Computed values

Calculations on Co substituting for Ni at the coincidence interface of NiAl(110) with Si-terminated 3C-SiC(111) (most stable site, one solute atom per 1.16 nm², matched at 10:14 surface cells, rotated by 10.9°, SiC strained by 1.4% and -0.6%) with r2SCAN (remark: an idealized interface, with no sites tried inside the SiC) yield a distance from the Co solute to the nearest C atom of 2.20 Å, a distance from the Co solute to the nearest Si atom of 2.41 Å, a distance from the Co solute to the nearest Al atom of 2.53 Å, a distance from the Co solute to the nearest Ni atom of 2.85 Å, a Bader charge of the Co solute of -0.79 e and an on-site moment of the Co solute by Hirshfeld population analysis of 1.01 μ_B.
Calculations on an extra Co atom in amorphous ZnSnO3 (charge +3, Fermi level at mid-gap, mean over cells' lowest sites) with DD-PBE0 on r2SCAN geometries (remark: not checked against measurements; a learned potential made the glass) yield a formation energy with μ_Co set to the energy of an isolated Co atom of -6.13 eV.
Calculations on the breaking of the Ge-Sn bond in a cluster model of GeSn, GeH2(OH)-SnH3, on reaction with F⁻ in the aqueous phase (3 extra explicit H2O, [etchant] = 1 M, direct route, no adduct) with LC-ωPBE-D3(BJ)/SMD//B3LYP-D4 (remark: this method missed its lab check; the change with temperature is unreliable) yield a lg(k/s⁻¹) per bond from Eyring theory at 80 °C and c(etchant) = 1 mol/L of -8.7.
Calculations on an In atom (bonded to 6 O at 2.08 to 2.42 Å) in non-crystalline In-Ga oxide of metal composition In:Ga = 2:1 (quenched structure 8, no defects) with r2SCAN (remark: such values missed their lab check, which had only other elements; a learned potential made the glass) yield a quadrupole coupling constant C_Q of ¹¹⁵In of 295 MHz and a quadrupole asymmetry parameter η of 0.38.